First-principles data

Crystal; Symmetry; System; Theory; Remark; Result
AgMg2Ca3; #123; zinc incorporated on the magnesium sublattice (Zn_Mg), 1 in every 8 substituted; HSE06; -; substitution energy -0.11 eV
Co3Si2Ge; #164; -; PBEsol; -; magnetic moment 0.26 μB per atom
Sn3Se4; C2/m; -; PBEsol; without LO-TO splitting; highest optical phonon frequency at Γ 189 cm⁻¹
PbSbO2I; #63; (100) surface, film thickness 8.6 Å; BEEF-vdW; doubtful: it includes the strain energy of another functional's geometry; E_surf 0.49 J/m^2